crystal; space group; functional; remark; excess enthalpy over a mechanical mixture of C2/m Zr2CN and C2/m Hf2CN [meV/atom]
Hf5ZrC3N3; Cm, no. 8; PBE; doubtful: it includes the strain energy of another functional's geometry; 1.589